Compound & Symmetry & System & Method & Remark & Formation energy [eV per atom] & observed \\
\hline
nickel zirconium oxide NiZrO$_3$ & R3c & - & PBEsol & - & -2.34 & - \\
AgInClBr & Amm2 & - & rev-vdW-DF2 & - & -0.67 & - \\
calcium cobalt silicide Ca$_2$CoSi$_3$ & Pnnm & - & PBE & - & -0.40 & - \\
zirconium tungsten silicide Zr$_4$WSi$_5$ & R-3m & - & r2SCAN & - & -0.50 & - \\
TaSbO$_5$ & Amm2 & - & LDA & doubtful: it includes the strain energy of another functional's geometry & -2.38 & - \\
HfTaSi3Ge & Cm & - & revTPSS & doubtful: it includes the strain energy of another functional's geometry & -0.49 & - \\
potassium lithium niobium chloride KLiNbCl$_6$ & F-43m & - & PBEsol & - & -1.48 & - \\
cobalt gold nickel germanide CoAuNi$_2$Ge$_4$ & Pm & - & MACE-MPA-0 (machine-learned potential) & - & -0.16 & - \\
magnesium tin oxide MgSnO$_2$ & Pmm2 & Pmm2 ordering, 75% unlike pairs & r²SCAN+D3(BJ) & - & -1.92 & - \\
alpha-Mg3Bi2 & P-3m1 & - & PET-MAD-S 1.6 (machine-learned potential) & - & -0.32 & formation enthalpy = -36.5 kcal/mol \\
TaNi$_6$Ge$_3$Si$_3$ & P-6m2 & - & PBE & doubtful: it includes the strain energy of another functional's geometry & -0.31 & - \\
CuZnAlAs2 & Pmmm & - & MACE-MPA-0 (machine-learned potential) & - & 0.15 & - \\
Hf$_2$P$_3$I$_3$ & Pm & - & PBE+D3(BJ) & - & -0.63 & - \\
NbMoS2Se2 & P-6m2 & - & rev-vdW-DF2 & - & -0.95 & - \\
PbGe3 & Cm & - & PBEsol & - & 0.16 & - \\
NaBr$_2$Cl & P4/mmm & - & PET-MAD-S 1.6 (machine-learned potential) & - & -1.08 & - \\
CoNi$_3$ intermetallic & R-3m & - & r2SCAN & doubtful: it includes the strain energy of another functional's geometry & 0.00 & - \\
Sr2HfNbO6 & P4/mmm & - & PBEsol & doubtful: it includes the strain energy of another functional's geometry & -3.13 & - \\
aluminium niobate & P-1 & - & PBEsol & - & -2.78 & - \\
indium gallium nitride InGa$_3$N$_4$ & P-6m2 & - & LDA & doubtful: it includes the strain energy of another functional's geometry & -0.29 & - \\
strontium lead niobium oxide Sr$_2$PbNbO$_6$ & P4mm & - & r2SCAN & - & -2.50 & - \\
LaInPb intermetallic & I4$_1$md & - & r²SCAN+rVV10 & - & -0.51 & - \\
Ti6AlSiC4 & P-6m2 & - & revPBE & - & -0.83 & - \\
niobium molybdenum selenide NbMoSe$_4$ & P2$_1$/m & - & PBE+D3(BJ) & - & -0.69 & - \\
AuMnSi & F-43m & - & SevenNet-l3i5 (machine-learned potential) & - & 0.14 & - \\
Ni$_5$In$_4$Sn intermetallic & Cm & - & PBEsol & - & -0.06 & - \\
indium gallium aluminum phosphide InGaAlP$_3$ & Imm2 & - & SevenNet-0 (machine-learned potential) & - & -0.42 & - \\
Ga2AlAs3 & Cm & - & SCAN & doubtful: it includes the strain energy of another functional's geometry & -0.44 & - \\
Tb4Mn7Si6 & Im-3m & - & PBE & - & -0.41 & - \\
Bi3AlO6 & Cm & - & MACE-MPA-0 (machine-learned potential) & - & -1.68 & - \\
yttrium chromium manganese oxide YCr$_4$Mn$_3$O$_{12}$ & Im-3 & - & PBE+U & - & -2.43 & - \\
Mg3ZnO4 & Cmmm & - & PBE & doubtful: it includes the strain energy of another functional's geometry & -2.33 & - \\